DFT results

Within r²SCAN, PbInAsSe [R3m] is found to have an orientationally averaged effective hole mass (harmonic average) of 0.503 m0.